Computed values

We ran binary-encounter-Bethe (BEB) theory on G0W0 levels//ωB97X-D3(BJ) on gaseous GeMe3(NC4H8) (name: trimethyl(pyrrolidino)germane) (remark: this method missed its lab check) and found that its maximum total EI cross section is 27.2 Å².
When Ir on In's site in bixbyite In2O3 (space group Ia-3) (charge +2, spin 1, on the In site with 6 O at a mean 2.18 Å, about Ci symmetry, nucleus: In with 6 O at 2.10 to 2.41 Å, 3.39 Å from the atom with the most spin, mean of 2 alike) is calculated with PBEsol on HSE06 geometries, the NQCC of ¹¹⁵In is 213 MHz and the spin density integrated over the atom's Voronoi cell is 0.014 electrons.
We ran ωB97M-V/C-PCM//B3LYP-D4 on the reaction H2O2 + Si(OH)(NHSiH3)3 → SiH3(NH2) + Si(OH)(OOH)(NHSiH3)2 in aqueous solution (1 M in pure H2O, no dissociation, no explicit solvent waters) (remark: checked against only a few measurements) and found that its free energy of reaction ΔG_r (T = 25 °C) is -21.4 kJ/mol.
We ran PBEsol on HSE06 geometries on the Al_Zr–Ge_Zr complex in monoclinic ZrO2 (space group P2_1/c, monoclinic) (charge 0, spin 1/2, about C1 symmetry, nucleus: O with 1 Al at 1.93 Å and 1 Zr at 2.21 Å, with the most spin) (remark: a lower, rearranged state exists) and found that its ¹⁷O hyperfine coupling (A_xx + A_yy + A_zz)/3 is -31.1 MHz, its A_dip(¹⁷O) (A∥ = A_iso + 2A_dip) is -98.1 MHz, its ¹⁷O quadrupolar coupling constant C_Q is -10.5 MHz and its spin density integrated over the atom's Voronoi cell is 0.657 electrons.